TaAg3S4 [Pmn21], (230) facet
functional: r²SCAN+rVV10
remark: perhaps lowered by a distortion
surface energy per unit area: 0.3 J/m²

Ti2TlKCs4O7 [P21]
functional: DFT-r2SCAN
magnetic moment per atom: 0.0 μ_B/atom